Simulation summary

adsorbed SiH3SiH2 on Ir(211) bearing 1.6 preadsorbed 1,1,1,5,5,5-hexafluoroacetylacetonate (hfac) groups per nm², 1.82 nm² cell, hfac: hexafluoroacetylacetonate by rev-vdW-DF2 (remark: a bond is so stretched that an adsorbate may be little more than its pieces) → closest Si(ads)–Ir(surf) contact 2.35 angstrom, closest H(ads)–Ir(surf) contact 1.64 angstrom, largest Si-H bond length inside the adsorbate 1.50 angstrom, Si-Si bond length of the adsorbed species 2.35 angstrom
SiHI2 adsorbate on the Si-terminated (011) surface of IrSi (axis setting b < a < c) precovered with 8.9 Cl atoms per nm², simulation cell of 1.57 nm² in the surface plane by rev-vdW-DF2 → closest Si(ads)–Ir(surf) contact 2.32 angstrom, closest H(ads)–Ir(surf) contact 1.64 angstrom, closest I(ads)–Ir(surf) contact 2.69 angstrom, largest I-Si bond length inside the adsorbate 2.75 angstrom, intra-adsorbate Si–H bond length 1.85 angstrom